| formula | symmetry | theory | result |
|---|---|---|---|
| K4MnNp3S8 | R-3m | r2SCAN+rVV10 | first-neighbor distance r(Mn–S) 2.73 Å; first-neighbor distance r(Np–S) 2.77 Å; first-neighbor distance r(K–S) 3.15 Å |
| C13H14N2O3S | No. 2 | r2SCAN+rVV10 | first-neighbor distance r(H–N) 1.02 Å; first-neighbor distance r(C–H) 1.08 Å; first-neighbor distance r(C–O) 1.21 Å; first-neighbor distance r(C–N) 1.33 Å; closest C–C contact distance 1.35 Å; first-neighbor distance r(C–S) 1.68 Å |
| AlLiRb2H6 | No. 164 | r²SCAN | first-neighbor distance r(Al–H) 1.76 Å; first-neighbor distance r(Li–H) 1.96 Å; first-neighbor distance r(Rb–H) 2.96 Å |
| AmYN2 | No. 166 | r²SCAN | first-neighbor distance r(Y–N) 2.46 Å; first-neighbor distance r(Am–N) 2.48 Å |
| IrPaSi2 | No. 63 | r²SCAN | first-neighbor distance r(Ir–Si) 2.34 Å; first-neighbor distance r(Pa–Si) 3.07 Å |
| Ni14IrGe | Amm2 | r²SCAN | closest Ni–Ni contact distance 2.45 Å; first-neighbor distance r(Ir–Ge) 2.48 Å |
| AuTa5S | No. 216 | r²SCAN | first-neighbor distance r(Ta–S) 2.47 Å; first-neighbor distance r(Ta–Au) 2.75 Å; closest Ta–Ta contact distance 2.83 Å |
| NbTa2Te6 | No. 12 | r2SCAN+rVV10 | first-neighbor distance r(Ta–Te) 2.67 Å; first-neighbor distance r(Nb–Te) 2.83 Å |
| Na3AsOS3 | No. 36 | r²SCAN | first-neighbor distance r(As–O) 1.69 Å; first-neighbor distance r(As–S) 2.16 Å; first-neighbor distance r(Na–O) 2.26 Å |
| Ga8Co2Pr | No. 55 | r²SCAN | first-neighbor distance r(Co–Ga) 2.30 Å; first-neighbor distance r(Pr–Ga) 3.09 Å |
| TcNa5O4F2 | No. 38 | r²SCAN | first-neighbor distance r(Tc–O) 1.83 Å; first-neighbor distance r(Na–F) 2.19 Å |
| Zn4Ni5Cr | No. 123 | r²SCAN | first-neighbor distance r(Ni–Zn) 2.49 Å; first-neighbor distance r(Cr–Ni) 2.54 Å |
| Sc6SbTe2 | No. 62 | r²SCAN | first-neighbor distance r(Sc–Te) 2.87 Å; first-neighbor distance r(Sc–Sb) 2.90 Å |
| K2SrSe2O8 | No. 166 | r²SCAN | first-neighbor distance r(Se–O) 1.64 Å; first-neighbor distance r(Sr–O) 2.62 Å; first-neighbor distance r(K–O) 2.63 Å |
| AuCu2La8 | No. 12 | r²SCAN | first-neighbor distance r(La–Cu) 2.84 Å; first-neighbor distance r(La–Au) 3.18 Å |
| PtPd4Mg | No. 65 | r²SCAN | first-neighbor distance r(Mg–Pd) 2.75 Å; first-neighbor distance r(Pd–Pt) 2.75 Å; closest Pd–Pd contact distance 2.76 Å |
| CrCuBaTe3 | No. 11 | r2SCAN+rVV10 | first-neighbor distance r(Cu–Te) 2.62 Å; first-neighbor distance r(Cr–Te) 2.74 Å; first-neighbor distance r(Ba–Te) 3.44 Å |
| Zn5Hf3 | No. 63 | r²SCAN | closest Zn–Zn contact distance 2.53 Å; first-neighbor distance r(Hf–Zn) 2.67 Å |
| W6NbTa5 | No. 71 | r²SCAN | first-neighbor distance r(Nb–W) 2.79 Å; first-neighbor distance r(Ta–W) 2.79 Å |
| CuNiZr2 | No. 6 | r²SCAN | first-neighbor distance r(Ni–Cu) 2.58 Å; first-neighbor distance r(Zr–Ni) 2.67 Å; first-neighbor distance r(Zr–Cu) 2.68 Å |
| FeSmGe2O7 | No. 14 | r2SCAN+U | first-neighbor distance r(Ge–O) 1.71 Å; first-neighbor distance r(Fe–O) 1.91 Å; first-neighbor distance r(Sm–O) 2.33 Å |
| TiNp3Rb3S8 | No. 166 | r2SCAN+rVV10 | first-neighbor distance r(Ti–S) 2.53 Å; first-neighbor distance r(Np–S) 2.77 Å; first-neighbor distance r(Rb–S) 3.28 Å |
| Au3Ca2As | No. 69 | r²SCAN | first-neighbor distance r(Au–As) 2.55 Å; first-neighbor distance r(Ca–Au) 3.20 Å |
| Sn3Mg4Sr2Ge | No. 115 | r²SCAN | first-neighbor distance r(Mg–Sn) 2.76 Å; first-neighbor distance r(Mg–Ge) 2.82 Å; first-neighbor distance r(Sr–Mg) 3.61 Å |
| PaPtFeO6 | No. 163 | r2SCAN+U | first-neighbor distance r(Pt–O) 2.03 Å; first-neighbor distance r(Fe–O) 2.05 Å; first-neighbor distance r(Pa–O) 2.18 Å |
| In3ScF6 | No. 69 | r²SCAN | first-neighbor distance r(Sc–F) 2.00 Å; first-neighbor distance r(In–F) 2.51 Å |
| Al3Ta2Ti4C3 | No. 15 | r²SCAN | first-neighbor distance r(Ti–C) 2.11 Å; first-neighbor distance r(Ta–C) 2.13 Å; first-neighbor distance r(Ti–Al) 2.85 Å |
| GaPt2YGe | No. 129 | r²SCAN | first-neighbor distance r(Pt–Ga) 2.44 Å; first-neighbor distance r(Pt–Ge) 2.51 Å; first-neighbor distance r(Y–Pt) 3.20 Å |
| PaMn4HgS8 | No. 160 | r²SCAN | first-neighbor distance r(Mn–S) 2.42 Å; first-neighbor distance r(Hg–S) 2.44 Å; first-neighbor distance r(Pa–S) 2.65 Å |
| WCoBaO6 | No. 5 | r2SCAN+U | first-neighbor distance r(Co–O) 1.86 Å; first-neighbor distance r(W–O) 1.91 Å; first-neighbor distance r(Ba–O) 2.69 Å |
| NaBaNbS4 | P21/c | r2SCAN+rVV10 | first-neighbor distance r(Nb–S) 2.26 Å; first-neighbor distance r(Na–S) 2.87 Å; first-neighbor distance r(Ba–S) 3.14 Å |
| UCe2Tl2Se6 | No. 12 | r2SCAN+rVV10 | first-neighbor distance r(U–Se) 2.84 Å; first-neighbor distance r(Ce–Se) 2.96 Å; first-neighbor distance r(Tl–Se) 3.28 Å |